CdBeS2 (cadmium beryllium sulfide) (I-42d)
functional: the study of doping limits (r2SCAN, against HSE06's band edges)
p-type doping limit above the VBM: -0.13 eV
depth of the n-type pinning level below the bottom of the conduction band: 0.43 eV
max(n-type doping limit below CBM, p-type doping limit above VBM): 0.43 eV

AgVTeO6 (P-31c)
functional: the study of doping limits (r2SCAN, against HSE06's band edges)
p-type doping limit above the VBM: 1.43 eV